First-principles data

Mo3As2P [R32] / DFT (r2SCAN) / mean density of states in a window of roughly ±0.4 eV centred on E_F 0.435 states/eV per atom / Hill-averaged shear modulus G_H 123.3 GPa / modulus of elasticity (Hill average) 308.4 GPa / largest normal-mode wavenumber at the simulation cell's Brillouin-zone center 359.2 cm^-1 / energy of mixing ΔE_mix (reference states: MoP and MoAs, both in space group P-6m2) 17.61 meV per atom / VRH Poisson's ratio 0.251
SnTiHf2Se8 [C2/m] / DFT (LDA) / mean density of states in a window of roughly ±0.4 eV centred on E_F 0.255 states/eV per atom
1T-NiTe2 [P-3m1] / DFT-PBEsol / mean density of states in a window of roughly ±0.4 eV centred on E_F 0.529 states/eV per atom / largest normal-mode wavenumber at the simulation cell's Brillouin-zone center 224.0 cm^-1
Au3Ag3Pt2 [Fmmm] / DFT-PBEsol / mean density of states in a window of roughly ±0.4 eV centred on E_F 0.377 states/eV per atom / Hill-averaged shear modulus G_H 38.88 GPa / modulus of elasticity (Hill average) 108.7 GPa / largest normal-mode wavenumber at the simulation cell's Brillouin-zone center 188.8 cm^-1 / VRH Poisson's ratio 0.397 / polycrystalline longitudinal elastic wave velocity v_l 3.700 km/s